Calculated properties

r²SCAN gives the (1 1 1) face of cubic Laves phase UAl₂ (terminated by U over Al) a work function of 3.36 eV.
r2SCAN+rVV10 gives the (1 1 0) face of Ba₄HfAs₄ (P4₂/nmc) (terminated by 2 Ba over 2 As) a calculated surface band gap of 1.03 eV.
r²SCAN gives a dilute Cr solute in W2C (Pbcn) (remark: it replaces W) a dissolution enthalpy under solute-saturated conditions of 0.02 eV, a ΔV of -2.2 Å³ per solute atom and a μ_solute of 2.0 μ_B.
r2SCAN with HSE06 band edges predicts that N_O in CaHfTi₂O₇ (P-1) (site 2i at 0.07 0.22 0.79, in the growth that favours it most) (remark: further charges may be stable) has a ΔH_f (E_F = E_VBM + E_g/2) of 1.83 eV.
r2SCAN+U predicts that the (1 0 5) face of Nd₄Ni₃O₈ (I4/mmm) (terminated by a half layer of Nd₂O over Ni) has a surface energy per unit area of 1.29 J m-2.
HSE gives Ca on Ga's site next to Li on Ga's site in wurtzite GaN (P63mc) a pair binding energy (> 0 is attractive) for Fermi energy at mid-gap of -0.37 eV and a pair binding energy (> 0 is attractive) for Fermi energy at the conduction band edge of -0.94 eV.
DD-RSH-CAM predicts that Cd_Er in CsErCdTe₃ (Cmcm) (remark: further charges may be stable; 4f levels left out) has a charge-state transition level (+/0) referenced to the VBM of 0.39 eV, a charge-state transition level (+/0) under the CBM of 2.16 eV, a charge-state transition level (0/−) referenced to the VBM of 0.41 eV and a charge-state transition level (0/−) under the CBM of 2.15 eV.
r2SCAN+rVV10 with HSE06 band edges gives Vac_Zn in ZnTe (P6₃mc) (site 2b at 1/3 2/3 0.12, in the growth that favours it most) (remark: further charges may be stable) a ΔH_f (E_F = E_VBM + E_g/2) of 0.17 eV.